HfO2 on Si(001) with a nitrided SiO2 interfacial layer, O atom (bonded to 2 Si at 1.64 to 1.66 Å with an angle of 139°; 2.0 Å from the defect's centre; 0.1 Å into the Si from the Si/SiO2 interface at the channel's lower face) at a Si dangling bond (backed by two Si and one O) with added F (charge 0; 0.2 Å into the amorphous SiO2 from the Si/SiO2 interface at the channel's lower face) in a stack
functional: r²SCAN ΔSCF on HSE06 geometries
remark: atoms' shifts narrowly missed their lab check; one small model of the interface; includes this model's interface dipole
O 1s binding energy shift with respect to the average peak position within the amorphous SiO2 on top of the channel without the defect: -0.71 eV

Si–Ge bond cleavage in Si(GeH3)(OH)2-GeH3 (a cluster model of SiGe) by F⁻ in aqueous solution, 1 M etchant, 2 more waters treated explicitly, associative channel
functional: ωB97M-V/C-PCM//B3LYP-D4
remark: this method missed its lab check
Gibbs free energy of association of the separated reactants into the reactant complex at 25 °C: -2.2 kJ mol⁻¹
Gibbs free energy change at 25 °C from the separated reactants to transition state 1 (Si-F bond-forming step): 14.2 kJ mol⁻¹
Gibbs free energy at 25 °C of adduct intermediate Int1 referenced to the infinitely separated reactants: -4.2 kJ mol⁻¹
free energy of the second transition state (Si–Ge bond breaking) relative to the isolated reactants at 25 °C: -1.3 kJ mol⁻¹
free energy of intermediate 2, with the bond cleaved and a new group on the centre, relative to the isolated reactants at 25 °C: -21.1 kJ mol⁻¹
Gibbs free energy of TS3 (H transfer) relative to the separated reactants at 25 °C: -13.3 kJ mol⁻¹